Simulation summary

monoclinic Mg6Ga3Si2Ge in C2, -2.4% biaxial strain in the (001) plane by DFT-r2SCAN => calculated band-gap energy 0.00 eV
Ta5Cu in P4/mmm by DFT-PBEsol => average volume per atom 16.6 Å^3/atom